Simulation summary

Calculations on tetragonal CuScSiSe<sub>4</sub> [I-4, no. 82] with HSE06 with spin-orbit coupling yield a calculated band gap of 2.24 eV. With HSE06 hybrid DFT, we obtain for hexagonal ordered Cs<sub>0.5</sub>Rb<sub>0.5</sub>Se [P-62m, no. 189] a calculated band gap of 2.03 eV. With DFT (PBE), we obtain for CrCo5Ge2 [P4/mmm] a calculated band gap of 0.00 eV. With r2SCAN meta-GGA, we obtain for monoclinic NbSeBr [C2/m, no. 12] a calculated band gap of 0.42 eV.